{"compound": "Al1 Sb1 Te1 Zn1", "space_group": "R3m", "method": "r2SCAN+rVV10, harmonic", "root-mean-square displacement of Sb along one axis at 298 K by r2SCAN with dispersion forces [Å]": 0.1007}
{"compound": "B2 Os1 W1", "space_group": "Amm2", "method": "G0W0 from r2SCAN", "lifetime of electrons at 2 eV by G0W0 [fs]": 6.42, "inelastic mean free path of electrons at 2 eV by G0W0 [nm]": 3.9, "inelastic mean free path of electrons at 5 eV by G0W0 [nm]": 1.1, "lifetime of holes at 2 eV by G0W0 [fs]": 5.2, "inelastic mean free path of holes at 2 eV by G0W0 [nm]": 2.6}
{"compound": "ordered Mg₀.₂₅Hg₀.₇₅Te", "space_group": "P4̄3m", "method": "r2SCAN+rVV10", "density [g/cm³]": 6.86, "energy above competing phases [meV/atom]": 13, "cohesive energy [eV/atom]": 2.12}
{"compound": "Ba2 F8 K1 La1", "space_group": "I4/mmm", "method": "r²SCAN", "net magnetic moment [μB/atom]": 0.00}
{"compound": "tetragonal Mg₂CoH₅", "method": "r²SCAN", "lattice thermal conductivity in its best direction at 300 K by the Boltzmann equation in r2SCAN [W/(m K)]": 9.40}
{"compound": "defect chalcopyrite CdIn₂Te₄", "space_group": "I4̄", "method": "r2SCAN+rVV10 with the gap of HSE06, with independent particles", "highest principal long-wave refractive index": 2.90, "energy of the single oscillator that stands for its dispersion [eV]": 4.0}
{"compound": "ordered ZnTe₀.₅Se₀.₅", "space_group": "I4̄2d", "method": "derived from AMSET without the carriers' screening of phonons (r2SCAN's bands fitted to HSE06's, with spin-orbit coupling), and from the phonons' Boltzmann equation (r2SCAN)", "peak figure of merit with holes at 900 K for the lattice scaled from 300 K": 0.349}
{"compound": "C1 N2 Zn1", "space_group": "I4̄2d", "method": "r²SCAN", "bulk modulus [GPa]": 79}
{"compound": "Ca1 Rh1 Sn2", "space_group": "Cmcm", "method": "r²SCAN", "volume [Å³/atom]": 22.2}
{"compound": "ScHf3Zr2", "space_group": "P-62m", "system": "(10-13) surface", "method": "r²SCAN", "surface energy [J/m2]": 1.97}
{"compound": "(112̄) Co2 Hf1 Pa1 surface", "space_group": "P2₁/m", "system": "spin-unpolarized", "method": "r²SCAN", "surface energy [J/m2]": 1.69}
{"compound": "S2 Se1 Zn3", "space_group": "Cc", "method": "r²SCAN", "density [g/cm³]": 4.56, "energy above competing phases [meV/atom]": 6, "cohesive energy [eV/atom]": 3.07}
{"compound": "S4 Sc3", "space_group": "C2/m", "method": "r2SCAN+rVV10", "width of the clear window above the lowest plasmon [eV]": 0.12, "width of the hyperbolic range of photon energy [eV]": 0.00, "chroma C*": 15, "lightness L*": 51, "redness a*": -4, "yellowness b*": -14}
{"compound": "Cr1 O7 P2", "space_group": "P2₁", "method": "r2SCAN+U", "calculated least direct gap [eV]": 0.70}
{"compound": "(112) N2 Ti5 surface", "space_group": "C2/c", "method": "r²SCAN", "work function [eV]": 4.07}
{"compound": "(101̄) In6 Se7 surface", "space_group": "P2₁/m", "method": "r2SCAN+rVV10", "surface energy [J/m2]": 0.48}